{"formula": "low-cristobalite SiO2(101) (single-silanol coverage: 4.9 nm⁻²)", "case": "band of the Hf-O stretch of OH bonded to Al and Hf (mixed with the Al-O stretch of OH bonded to Al and Hf; one mode per cell) at the reacting site after the step Hf-O-H* + AlMe3 → Hf-O-AlMe2* + CH4 (earlier: HfCl4 binds at O-H and loses Cl as HCl, then H2O replaces the grafted group's Cl with OH, releasing HCl (three times)), 1.6 nm² per periodic cell", "xc": "PBEsol", "remark": "not checked against measurements; the product may have lower forms", "out-of-plane IR intensity per cell [km/mol]": 27}